We ran PBE+D3(BJ) on W4S5Se3 (space group Pm) (Pm order with 54% unlike pairs) and found that its energy per atom referenced to the Pm-ordered phase with 25% unlike pairs is -1.592 meV atom⁻¹.